First-principles data

AlNaF4 [No. 11], zinc substituting for aluminum (ZnAl), 1-in-4 replacement by DFT-r2SCAN -> computed largest spacing between adjacent energy levels near the Fermi level 7.279 eV, computed energy gap between occupied and unoccupied states 0.208 eV
NaICl2 [No. 194] by HSE06+SOC -> computed largest spacing between adjacent energy levels near the Fermi level 2.186 eV, computed energy gap between occupied and unoccupied states 2.186 eV